| compound | space group | system | functional | result |
|---|---|---|---|---|
| TiSb2 | I4/mcm | (101) surface, 6.5 Å film | PBEsol | DOS within ~0.2 eV of E$_{F}$ 0.632 states/eV per atom |
| WC-type NbN | - | (11$\bar{2}$0) slab, d$_{slab}$ = 14.8 Å | LDA (VWN) | DOS within ~0.2 eV of E$_{F}$ 0.361 states/eV per atom |
| NbReSi4 | C2/m | (100) surface, 7.9 Å film | PBE | DOS within ~0.2 eV of E$_{F}$ 0.574 states/eV per atom |
| C54 TiSi$_{2}$ | Fddd, orthorhombic | (100) slab, d$_{slab}$ = 6.0 Å | PBE | DOS within ~0.2 eV of E$_{F}$ 0.704 states/eV per atom |
| PdNiGe$_{2}$ | Pmn2$_{1}$, orthorhombic | - | PBE | DOS within ~0.2 eV of E$_{F}$ 0.261 states/eV per atom |
| Si5C | I-4m2 | - | PBEsol | DOS within ~0.2 eV of E$_{F}$ 0.065 states/eV per atom |
| SiC | P6$_{3}$/mmc, hexagonal | (10$\bar{1}$0) slab, d$_{slab}$ = 12.4 Å | PBE | DOS within ~0.2 eV of E$_{F}$ 0.369 states/eV per atom |
| CdI2-type FeBr$_{2}$ | - | two-dimensional (2D) nanosheet, 5L | r2SCAN+rVV10 | DOS within ~0.2 eV of E$_{F}$ 0.811 states/eV per atom; spin polarization P close to the Fermi level -100 %; maximum site-projected spin moment 3.577 μ_B |
| Zr$_{2}$Ag | I4/mmm, tetragonal | (001) slab, d$_{slab}$ = 6.0 Å | PBE | DOS within ~0.2 eV of E$_{F}$ 1.689 states/eV per atom |
| FeNi$_{2}$ | P2/m, monoclinic | (001) slab, d$_{slab}$ = 12.1 Å | r2SCAN | DOS within ~0.2 eV of E$_{F}$ 0.827 states/eV per atom; spin polarization P close to the Fermi level -65.62 %; maximum site-projected spin moment 3.122 μ_B |
| GaCo | - | (110) film, about 12 Å thick, with Al for the outermost Ga | LDA | DOS within ~0.2 eV of E$_{F}$ 0.609 states/eV per atom |
| ZrSeTe | P3m1, trigonal | two-dimensional (2D) nanosheet, 2L | PBE+D3(BJ) | DOS within ~0.2 eV of E$_{F}$ 0.244 states/eV per atom |